We ran PBE+D3 on InGaBiI (10-10) (P6_3mc, No. 186) (film thickness 8.8 Å) (remark: doubtful: it includes the strain energy of another functional's geometry) and found that its surface energy is 0.27 J/m2.
When VTaC2 (110) (P4/mmm, No. 123) (film thickness 8.7 Å) is calculated with r²SCAN (remark: doubtful: it includes the strain energy of another functional's geometry), the surface energy is 1.44 J/m2.
We ran LDA on CoNiSi2 (010) (Pmc2_1, No. 26) (film thickness 5.8 Å) (remark: doubtful: it includes the strain energy of another functional's geometry) and found that its surface energy is 3.41 J/m2.
We ran LAK on rocksalt magnesium selenide (110) (Fm-3m, No. 225) (film thickness 5.8 Å) (remark: doubtful: it includes the strain energy of another functional's geometry) and found that its surface energy is 0.89 J/m2.
When CoCu (11-20) (P-6m2, No. 187) (film thickness 7.4 Å) is calculated with GGA-PBEsol, the surface energy is 2.34 J/m2.
We ran GGA-PBE on the (11-20) surface of MnFeTe2 (P-3m1) (8.3 Å film) and found that its surface energy is 0.64 J/m2.
We ran rigid-ion Morse (force field) on GeZrO4 (010) (Cmmm, No. 65) (film thickness 10.0 Å) and found that its surface energy is 2.19 J/m2.
We ran GGA-PBE on WC-type niobium mononitride (11-20) (P-6m2, No. 187) (film thickness 5.9 Å) (remark: doubtful: it includes the strain energy of another functional's geometry) and found that its surface energy is 2.85 J/m2.
When Si2As2O (010) (Cmc2_1, No. 36) (film thickness 9.5 Å) is calculated with MACE-MPA-0 (machine-learned potential), the surface energy is 0.58 J/m2.
We ran MACE-MPA-0 (machine-learned potential) on L12 AlFe3 (111) (film thickness 4.2 Å) and found that its surface energy is 1.80 J/m2.
We ran PET-OMat-S (machine-learned potential) on ordered CGe0.5Si2.5 (010) (Cm, No. 8) (film thickness 10.6 Å) and found that its surface energy is 1.04 J/m2.
When Ti3NbN4 (110) (P4/mmm, No. 123) (film thickness 8.6 Å) is calculated with MACE-MPA-0 (machine-learned potential), the surface energy is 1.11 J/m2.
We ran BLYP on ordered PbS0.8Se0.2 (11-20) (R-3m, No. 166) (film thickness 6.4 Å) (remark: doubtful: it includes the strain energy of another functional's geometry) and found that its surface energy is 0.41 J/m2.
When the (100) surface of AgAl5 (C2/m) (21.0 Å film) is calculated with EAM (force field), the surface energy is 0.98 J/m2.
When gamma′-NbCo3 (111) (film thickness 6.2 Å) is calculated with GGA-PBEsol, the surface energy is 3.02 J/m2.
We ran GGA-PBEsol on B2NP (11-20) (P3m1, No. 156) (film thickness 7.2 Å) and found that its surface energy is 0.17 J/m2.
We ran GGA-PBEsol on ScCu2N2I (11-20) (P-6m2, No. 187) (film thickness 4.8 Å) and found that its surface energy is 0.71 J/m2.
We ran MEAM (force field) on the (111) surface of L12 TiNi3 (Pm-3m) (8.2 Å film) and found that its surface energy is 2.10 J/m2.
We ran r2SCAN+rVV10 on ordered SrHf0.5Zr0.5O3 (001) (P2_1/c, No. 14) (film thickness 8.8 Å) (remark: doubtful: it includes the strain energy of another functional's geometry) and found that its surface energy is 1.60 J/m2.
When the (001) surface of TiW2 (C2/m) (9.0 Å film) is calculated with r2SCAN+SOC (remark: doubtful: it includes the strain energy of another functional's geometry), the surface energy is 2.96 J/m2.
When the (010) surface of WMoSi4 (P21/m) (9.0 Å film) is calculated with GGA-PBEsol, the surface energy is 2.47 J/m2.
We ran PET-OMAD-S+D3(BJ) (machine-learned potential) on ordered AlP0.5Sb0.5 (11-20) (R3m, No. 160) (film thickness 14.4 Å) and found that its surface energy is 0.87 J/m2.
When ordered PtGe0.5Si0.5 (010) (Pmc2_1, No. 26) (film thickness 6.1 Å) is calculated with GGA-PBE, the surface energy is 1.58 J/m2.
When CaF2-type nickel disilicide (111) (film thickness 18.7 Å) is calculated with GGA-PBE (remark: doubtful: it includes the strain energy of another functional's geometry), the surface energy is 1.01 J/m2.